{"compound": "atomic N on the Mo/Si-terminated tetragonal MoSi2(110) surface", "system": "weakest-bound of 5 N_ads per cell (9.3 nm⁻²), lowest-energy site, the rest coadsorbed", "method": "rev-vdW-DF2", "remark": "the layer reconstructs the surface, and other reconstructions may be lower; metastable, as a structure with another adatom moved lies lower", "N height above the topmost atoms of the clean surface [Å]": 0.66, "minimum N–Si interatomic distance [Å]": 1.67, "minimum N–Mo interatomic distance [Å]": 2.24, "distance from N to its nearest N neighbor in the adlayer [Å]": 2.52, "Bader effective charge of N [e]": -1.87}
{"compound": "N/ScSi(010) (Sc-terminated surface)", "system": "axes c < a < b, the most weakly bound atom of an adsorbed layer of 5.2 N atoms/nm² (3 per cell), with the others left on the surface, most stable site", "method": "rev-vdW-DF2", "N height above the topmost atoms of the clean surface [Å]": 0.88, "minimum N–Si interatomic distance [Å]": 1.76, "minimum N–Sc interatomic distance [Å]": 2.14, "distance from N to its nearest N neighbor in the adlayer [Å]": 3.26, "Bader effective charge of N [e]": -1.80}
{"compound": "N adatom on W(100)", "system": "1.2 × 10¹⁴ N atoms/cm², lowest-energy position", "method": "rev-vdW-DF2", "N height above the topmost atoms of the clean surface [Å]": 0.56, "minimum N–W interatomic distance [Å]": 2.17, "Bader effective charge of N [e]": -1.40}
{"compound": "atomic N on the Al-terminated NiAl(100) surface", "system": "the most weakly bound atom of an adsorbed layer of 10.6 N atoms/nm² (7 per cell), with the others left on the surface, most stable site", "method": "rev-vdW-DF2", "N height above the topmost atoms of the clean surface [Å]": 0.62, "minimum N–Al interatomic distance [Å]": 1.85, "minimum N–Ni interatomic distance [Å]": 2.13, "distance from N to its nearest N neighbor in the adlayer [Å]": 2.98, "Bader effective charge of N [e]": -2.14}
{"compound": "barrier-top configuration for N diffusion into tetragonal WSi₂(112) (Si-terminated)", "system": "9.7 atoms of N per nm² adsorbed (8 per cell), weakest-bound atom between its most favourable site at most 2.15 Å below the surface and its most favourable site 2.15–4.3 Å below, the others remaining on the surface", "method": "rev-vdW-DF2", "remark": "the layer reconstructs the surface, and other reconstructions may be lower", "N height above the topmost atoms of the clean surface [Å]": -2.65, "minimum N–Si interatomic distance [Å]": 1.75, "minimum N–W interatomic distance [Å]": 1.93, "distance from N to its nearest N neighbor in the adlayer [Å]": 2.98, "Bader effective charge of N [e]": -1.91}
{"compound": "N penetration TS at TiSi(210) (Si/Ti-terminated)", "system": "axes b < c < a, the most weakly bound atom of an adsorbed layer of 5.1 N atoms/nm² (5 per cell), with the others left on the surface, between its most stable site on the surface and that up to 2.15 Å deep", "method": "rev-vdW-DF2", "N height above the topmost atoms of the clean surface [Å]": -1.49, "minimum N–Si interatomic distance [Å]": 1.80, "minimum N–Ti interatomic distance [Å]": 1.95, "distance from N to its nearest N neighbor in the adlayer [Å]": 2.61, "Bader effective charge of N [e]": -1.84}